K2Ag2TiSe4 (#21), neutral Se on the Ag site (SeAg) (site 2 of 2), 36-atom cell, chemical potentials of the pure elements by r²SCAN → formation energy 2.02 eV
LiZrCoGe (#216), neutral Ge on the Li site (GeLi), 32-atom cell, chemical potentials of the pure elements by r2SCAN+rVV10 → formation energy 3.05 eV
Sc4CN (P2/m), neutral C-on-N antisite, 24-atom cell, from the pure elements by GGA-PBEsol → formation energy 2.72 eV
ordered In0.75Ga0.25N (#8), neutral interstitial Ga (Ga_{i}), 32-atom cell, chemical potentials of the pure elements by r²SCAN → formation energy 4.63 eV
Sr3Zn3Al (P-1), neutral Zn vacancy (next to 2 Zn), 28-atom cell, from the pure elements by r2SCAN+D4 → formation energy 0.69 eV
sodium manganate(VII) (#14), neutral Mn vacancy (VMn), 24-atom cell, chemical potentials of the pure elements by GGA-PBEsol (remark: doubtful) → formation energy 6.44 eV
MgPd2Ga (#225), neutral Pd on the Mg site (PdMg), 32-atom cell, chemical potentials of the pure elements by HSE (remark: doubtful: it includes the strain energy of another functional's geometry) → formation energy 0.65 eV
Se (P212121), neutral Li interstitial, 32-atom cell, from the pure elements by r²SCAN (remark: doubtful: it includes the strain energy of another functional's geometry) → formation energy -1.24 eV